{"formula": "marcasite-type RuAs2", "sg": "Pnnm", "case": "+1.5% uniaxial strain along [010]", "xc": "WC", "calculated minimum vertical band gap [eV]": 0.753}
{"formula": "Mg₃ZnO₄", "sg": "Pm-3m, #221", "case": "+0.8% (001) biaxial strain", "xc": "LDA", "elastic strain energy [meV per atom]": 1.201, "mean in-plane stress σ_∥ (positive = tensile) [GPa]": 2.515}
{"formula": "FeNi₂B₃", "sg": "C2/m, #12", "xc": "MACE-MPA-0 (machine-learned potential)", "V/N [A^3/atom]": 7.9}
{"formula": "Ta₅W₂C₇", "sg": "R-3m, #166", "case": "+2% uniaxial deformation along [1-100]", "xc": "GGA-PBE", "electronic DOS in a window of about ±0.4 eV centered on the Fermi energy [states/eV per atom]": 0.369, "elastic strain energy [meV per atom]": 5.730, "tension-positive uniaxial stress [GPa]": 8.368}
{"formula": "1T-SnS₂", "case": "-1.2% (0001) biaxial strain", "xc": "revPBE+D3(BJ)", "V/N [A^3/atom]": 21.2}
{"formula": "ZrNb₃Si₂Ge₂", "sg": "Pmm2, #25", "case": "+0.8% (001) biaxial strain", "xc": "GGA-PBEsol", "electronic DOS in a window of about ±0.2 eV centered on the Fermi energy [states/eV per atom]": 0.550, "mean in-plane stress σ_∥ (positive = tensile) [GPa]": 2.730}
{"formula": "MgHfTi₂", "sg": "Pmm2, #25", "case": "under 8 GPa", "xc": "SCAN", "electronic DOS in a window of about ±0.2 eV centered on the Fermi energy [states/eV per atom]": 1.155}
{"formula": "TiSiC₂", "sg": "R3m, #160", "xc": "HSEsol", "calculated bandgap [eV]": 2.02}
{"formula": "Sr₂TiFeO₆", "sg": "P4/mmm, #123", "xc": "PET-OMat-S (machine-learned potential)", "lowest optical phonon frequency at Γ (imaginary shown as negative) [cm^-1]": 69.05}
{"formula": "Hf₅SiN₈", "sg": "R-3m, #166", "xc": "GGA-PBE", "density [g cm⁻³]": 9.773, "average nearest-neighbor distance ⟨d_NN⟩ [Å]": 2.046, "lattice constant a [Å]": 6.362, "lattice constant c [Å]": 15.02, "mean first-shell distance ⟨R⟩ for the Hf site [Å]": 2.148}
{"formula": "Zn₂SSe", "sg": "P3m1, #156", "case": "-1.5% (0001) biaxial strain", "xc": "RPBE", "elastic strain energy [meV per atom]": 4.062, "mean in-plane stress σ_∥ (positive = tensile) [GPa]": -1.899}
{"formula": "Au₂CuInSn₄", "sg": "Pmn2₁, #31", "case": "under 0.5 GPa", "xc": "GGA-PBEsol", "maximum first-shell bond length around tin [Å]": 3.505, "(V − V_0)/V_0 [%]": -0.703}
{"formula": "Na₃H₆TaO₇", "sg": "R3, #146", "case": "biaxially strained by +2.4% in the (0001) plane, cell otherwise fixed", "xc": "PET-MAD-S 1.6+D3(BJ) (machine-learned potential)", "elastic strain energy [meV per atom]": 3.279, "mean in-plane stress σ_∥ (positive = tensile) [GPa]": 2.161}
{"formula": "WTeO₆", "sg": "P4/mmm, #123", "case": "under 5 GPa", "xc": "GGA-PBEsol", "V/N [A^3/atom]": 13.3}
{"formula": "HfZrN2", "sg": "C2/m", "xc": "GGA-PBE", "shortest center-to-vertex distance in the N coordination polyhedron [Å]": 2.268, "maximum first-shell bond length around nitrogen [Å]": 2.308}
{"formula": "Cu₄BN₂Cl", "sg": "P4/mmm, #123", "xc": "GGA-PBEsol", "V/N [A^3/atom]": 11.8}